Computed values

Experimentally, GeV3 (Pm-3n) has a band gap of 0 eV (A15, a metal, no gap). We ran hybrid DFT (HSE06) on A15-type GeV3 and found that its theoretical bandgap is 0.00 eV.
When At4CsFr3 (space group Im-3m) is calculated with hybrid DFT (HSE06), the polycrystalline longitudinal sound velocity is 1.655 km s⁻¹, the transverse wave speed cT in a polycrystalline solid is 0.946 km s⁻¹ and the ΘD (elastic) is 82.28 K.
When Cs2MgCdBr6 (space group Fm-3m) is calculated with DFT (r2SCAN) (remark: without LO-TO splitting), the highest phonon wavenumber at q = 0 (without LO–TO splitting) is 206 1/cm.
We ran PET-OMat-S (machine-learned potential) on ordered Ba0.8Ca0.2Te (space group I4/mmm) and found that its frequency of the lowest Γ-point optical mode (negative values denote imaginary frequencies) is 25.54 1/cm.